First-principles data

Formula; System; Method; Remark; Result
SiH2OCH(CH3)2(a) → SiHOCH(CH3)2(a) + H(a) step on the C49-TiSi2(021) slab terminated by Si (bulk cell with a < c < b); -; rev-vdW-DF2; -; "Si-H distance in the transition state (breaking bond) 2.23 Å; magnitude of the transition state's imaginary frequency (rigid slab) 64 cm-1; net Bader charge on the adsorbate in the transition state -0.52 e; zero-point correction to the forward barrier -0.07 eV"
reaction SiH2Cl2* → SiHCl2* + H* on Si-terminated CoSi2(111) precovered with 5.4 SiCl per nm²; 1.12 nm² cell; rev-vdW-DF2; -; "Si-H distance in the transition state (breaking bond) 1.70 Å; magnitude of the transition state's imaginary frequency (rigid slab) 670 cm-1; net Bader charge on the adsorbate in the transition state -0.28 e; zero-point correction to the forward barrier -0.08 eV"
the reaction SiH2I2* → SiHI2* + H* on Si-terminated MnP-type RhSi(011) (axes b < a < c); -; rev-vdW-DF2; "it probably has a faster way to split; the saddle is mainly another motion than the bond's breaking"; "Si-H distance in the transition state (breaking bond) 1.56 Å; magnitude of the transition state's imaginary frequency (rigid slab) 51 cm-1; net Bader charge on the adsorbate in the transition state 0.06 e; zero-point correction to the forward barrier -0.01 eV"
the reaction SiHI2* → SiI2* + H* on Si-terminated hexagonal MoSi2(10-11); -; rev-vdW-DF2; "the saddle has no imaginary mode on a rigid slab; the barrier may be too low, as DFT didn't follow the whole path"; "Si-H distance in the transition state (breaking bond) 1.77 Å; net Bader charge on the adsorbate in the transition state -0.42 e; zero-point correction to the forward barrier -0.07 eV"
reaction cyclo[CH(SiH2)CHCHCHCH]* → cyclo[CH(SiH)CHCHCHCH]* + H* on Si-terminated ZrSi2(021) (axes c < a < b); -; rev-vdW-DF2; -; "Si-H distance in the transition state (breaking bond) 2.22 Å; magnitude of the transition state's imaginary frequency (rigid slab) 226 cm-1; net Bader charge on the adsorbate in the transition state -1.22 e; zero-point correction to the forward barrier -0.10 eV"
surface step SiHCl(ads) → SiCl(ads) + H(ads) on CsCl-structured RuSi(110) with mixed Ru/Si termination; -; rev-vdW-DF2; -; "Si-H distance in the transition state (breaking bond) 3.38 Å; magnitude of the transition state's imaginary frequency (rigid slab) 464 cm-1; net Bader charge on the adsorbate in the transition state 0.30 e; zero-point correction to the forward barrier -0.09 eV"
SiHN(CH3)2* ⟶ SiN(CH3)2* + H* at the Ni-terminated (100) facet of δ-phase Ni2Si (lattice constants b < a < c); -; rev-vdW-DF2; -; "Si-H distance in the transition state (breaking bond) 2.37 Å; magnitude of the transition state's imaginary frequency (rigid slab) 484 cm-1; net Bader charge on the adsorbate in the transition state 0.41 e; zero-point correction to the forward barrier -0.06 eV"
loss of one H atom from adsorbed SiHI to the Mo(321) surface, leaving SiI* and H*; -; rev-vdW-DF2; -; "Si-H distance in the transition state (breaking bond) 1.86 Å; magnitude of the transition state's imaginary frequency (rigid slab) 247 cm-1; net Bader charge on the adsorbate in the transition state -0.59 e; zero-point correction to the forward barrier -0.06 eV"
the reaction SiH* → H* + Si* on Rh(111); -; rev-vdW-DF2; the saddle is mainly another motion than the bond's breaking; "Si-H distance in the transition state (breaking bond) 1.55 Å; magnitude of the transition state's imaginary frequency (rigid slab) 690 cm-1; net Bader charge on the adsorbate in the transition state 0.71 e; zero-point correction to the forward barrier -0.05 eV"
step Si2H6* + F* → SiH3SiH2* + HF* on Mo3Si(110) with Si termination; -; rev-vdW-DF2; -; "Si-H distance in the transition state (breaking bond) 2.03 Å; H-F distance in the transition state (forming bond) 1.29 Å; magnitude of the transition state's imaginary frequency (rigid slab) 1123 cm-1; net Bader charge on the adsorbate in the transition state -0.71 e; zero-point correction to the forward barrier -0.08 eV"
dissociation of SiH2I2* into SiHI2* and H* on the Si-terminated TiSi(210) surface (lattice parameters b < c < a); -; rev-vdW-DF2; it probably has a faster way to split; "Si-H distance in the transition state (breaking bond) 1.98 Å; magnitude of the transition state's imaginary frequency (rigid slab) 502 cm-1; net Bader charge on the adsorbate in the transition state -0.93 e; zero-point correction to the forward barrier -0.08 eV"
loss of one H atom from adsorbed SiH3Cl to the Cu(111) surface, leaving SiH2Cl* and H*; -; rev-vdW-DF2; -; "Si-H distance in the transition state (breaking bond) 1.93 Å; magnitude of the transition state's imaginary frequency (rigid slab) 473 cm-1; net Bader charge on the adsorbate in the transition state -0.16 e; zero-point correction to the forward barrier -0.05 eV"